r²SCAN+rVV10 run on C18H6Ca3O12 (R-3) finished: ΔE(VB1–VB2) = 0.00 eV